First-principles data

Crystal & Space group & Case & Theory & Average volume per atom [Å3/atom] \\
\hline
tetragonal Ca$_{6}$SiGeO$_{2}$ & P4/mmm & m/n superlattice, m = 1, n = 1 & MS1 & 21 \\
cubic Sc$_{2}$RuLi & Fm$\bar{3}$m & - & DFT (r2SCAN) & 17 \\
tetragonal LiCuAl$_{2}$S$_{4}$ & I$\bar{4}$ & - & DFT (PBEsol) & 19 \\
CoNi3Se4 & P-43m & - & r2SCAN+rVV10 & 18 \\